DFT results

Compound, Symmetry, Case, Functional, Result
Li2PbGeTe4, I-42m, -, r2SCAN meta-GGA, lowest Γ-point phonon frequency excluding acoustic modes (imaginary reported as negative) -47.56 cm⁻¹
Hg₃Zn₃Se₄Te₂, Cm, at 0.5 GPa, DFT (PBEsol), lowest Γ-point phonon frequency excluding acoustic modes (imaginary reported as negative) 18.75 cm⁻¹
CsKCaBrI₃, Imm2, -, HSE06 hybrid DFT, lowest Γ-point phonon frequency excluding acoustic modes (imaginary reported as negative) -41.81 cm⁻¹
SrNbNO₂, I4cm, under uniaxial strain of +1% in the [110] direction, DFT (PBEsol), lowest Γ-point phonon frequency excluding acoustic modes (imaginary reported as negative) 81.09 cm⁻¹
InGaAl2N4, C2/m, at 8 GPa, DFT (PBEsol), lowest Γ-point phonon frequency excluding acoustic modes (imaginary reported as negative) 153.5 cm⁻¹
TaNbC2, I41/amd, -, DFT (PBEsol), lowest Γ-point phonon frequency excluding acoustic modes (imaginary reported as negative) 156.4 cm⁻¹; phonon contribution to the basal-plane electrical resistivity at 300 K 17.32 μΩ cm; phonon resistivity ρph parallel to c at T = 300 K 19.56 μΩ cm; EPC constant λ 0.793; electronic mean free path at T = 300 K 4.222 nm
Hf₂CoP, Amm2, -, SevenNet-0 (machine-learned potential), lowest Γ-point phonon frequency excluding acoustic modes (imaginary reported as negative) 98.39 cm⁻¹
Ti₂N₂O, C2/m, -, HSE06 hybrid DFT, lowest Γ-point phonon frequency excluding acoustic modes (imaginary reported as negative) 126.8 cm⁻¹
Rb₂HfBr₄I₂, C2/m, under uniaxial strain of -2.4% in the [010] direction, r2SCAN meta-GGA, "lowest Γ-point phonon frequency excluding acoustic modes (imaginary reported as negative) 15.38 cm⁻¹; orientationally averaged electronic relative permittivity εr,∞ 3.343; long-wavelength refractive index n∞ averaged over polarisation directions 1.828"
Mg₃Y₆Cu₂Ni, Cmmm, ε_biax = -1% in the (010) plane, PET-OMat-S (machine-learned potential), lowest Γ-point phonon frequency excluding acoustic modes (imaginary reported as negative) 68.54 cm⁻¹
WP, I4₁md, -, PET-OMat-S (machine-learned potential), lowest Γ-point phonon frequency excluding acoustic modes (imaginary reported as negative) 106.6 cm⁻¹
rhombohedral LaGaO₃, -, -, r2SCAN meta-GGA, "lowest Γ-point phonon frequency excluding acoustic modes (imaginary reported as negative) 36.36 cm⁻¹; orientationally averaged electronic relative permittivity εr,∞ 4.647; long-wavelength refractive index n∞ averaged over polarisation directions 2.156; birefringence (ne − no) -0.052"
Ti₃Ru₂Ga, P4/mmm, -, r2SCAN meta-GGA, lowest Γ-point phonon frequency excluding acoustic modes (imaginary reported as negative) 118.3 cm⁻¹
KIrS₂, R3m, -, PET-OMAD-S+D3(BJ) (machine-learned potential), lowest Γ-point phonon frequency excluding acoustic modes (imaginary reported as negative) 120.0 cm⁻¹
Al₂Ge, P-3m1, -, DFT-LDA, lowest Γ-point phonon frequency excluding acoustic modes (imaginary reported as negative) 186.9 cm⁻¹
RuSeF, P3m1, lattice fixed to that of RuSF, r²SCAN+rVV10, lowest Γ-point phonon frequency excluding acoustic modes (imaginary reported as negative) 233.6 cm⁻¹
MgBiO₃, R-3, ε_biax = -1% in the (10-10) plane, DFT (PBEsol), lowest Γ-point phonon frequency excluding acoustic modes (imaginary reported as negative) 97.10 cm⁻¹
Be₂SnGeP₄, I-4, ε_biax = -1.5% in the (001) plane, DFT (PBEsol), lowest Γ-point phonon frequency excluding acoustic modes (imaginary reported as negative) 109.9 cm⁻¹
BaAgSi₃, I4mm, -, DFT (PBEsol), lowest Γ-point phonon frequency excluding acoustic modes (imaginary reported as negative) 109.0 cm⁻¹; phonon contribution to the basal-plane electrical resistivity at 300 K 12.68 μΩ cm; phonon resistivity ρph parallel to c at T = 300 K 64.71 μΩ cm; EPC constant λ 0.357; electronic mean free path at T = 300 K 11.41 nm
ZrTiNbN3, P3m1, -, MACE-MPA-0 (machine-learned potential), lowest Γ-point phonon frequency excluding acoustic modes (imaginary reported as negative) 101.5 cm⁻¹
ordered Ge₁.₅Sn₁.₅C, Cm, -, r2SCAN meta-GGA, lowest Γ-point phonon frequency excluding acoustic modes (imaginary reported as negative) 43.88 cm⁻¹
SnSc₄Se₇, P-3m1, -, r²SCAN+rVV10, lowest Γ-point phonon frequency excluding acoustic modes (imaginary reported as negative) 16.58 cm⁻¹
CaLa₂Ga₃, P4/mmm, -, SevenNet-0 (machine-learned potential), lowest Γ-point phonon frequency excluding acoustic modes (imaginary reported as negative) 43.52 cm⁻¹
BaMoBiO₆, P312, -, DFT (PBEsol), lowest Γ-point phonon frequency excluding acoustic modes (imaginary reported as negative) 45.15 cm⁻¹
Co2Ni3Ag, P4/mmm, +0.75% biaxial strain in the (001) plane, EAM (force field), lowest Γ-point phonon frequency excluding acoustic modes (imaginary reported as negative) 73.91 cm⁻¹
Hf₂CN₄, P-3m1, -, PET-OMat-S (machine-learned potential), lowest Γ-point phonon frequency excluding acoustic modes (imaginary reported as negative) 115.9 cm⁻¹
Sn₂PbGeSe₂Te₂, Pm, ε_biax = +0.8% in the (001) plane, rVV10, lowest Γ-point phonon frequency excluding acoustic modes (imaginary reported as negative) 18.24 cm⁻¹
RbLiCd3O4, Cm, -, HSE06 hybrid DFT, lowest Γ-point phonon frequency excluding acoustic modes (imaginary reported as negative) 58.77 cm⁻¹
ordered Cs₀.₂₅K₀.₇₅H, I4/mmm, at 1.5 GPa, DFT (PBEsol), "lowest Γ-point phonon frequency excluding acoustic modes (imaginary reported as negative) 49.41 cm⁻¹; orientationally averaged electronic relative permittivity εr,∞ 3.090; long-wavelength refractive index n∞ averaged over polarisation directions 1.758; birefringence (ne − no) -0.008"
OsAu5, Cmmm, -, HSE06 hybrid DFT, lowest Γ-point phonon frequency excluding acoustic modes (imaginary reported as negative) 66.02 cm⁻¹
double perovskite NaLa₂TaO₆, -, ε_biax = -2.4% in the (010) plane, DFT (PBEsol), "lowest Γ-point phonon frequency excluding acoustic modes (imaginary reported as negative) 63.80 cm⁻¹; orientationally averaged electronic relative permittivity εr,∞ 4.606; long-wavelength refractive index n∞ averaged over polarisation directions 2.146"
CdNSe₃, R-3, -, rVV10, lowest Γ-point phonon frequency excluding acoustic modes (imaginary reported as negative) 46.44 cm⁻¹